Calculated properties

r2SCAN meta-GGA run on F impurity at the (112̄1) symmetric tilt boundary with [11̄00] tilt axis in hexagonal close-packed Ru, one Ru atom replaced by solute per 0.84 nm² of GB, 0.7 Å from the boundary plane (remark: this method missed its lab check) finished: segregation energy from a substitutional site in bulk Ru (negative if bound) = -1.14 eV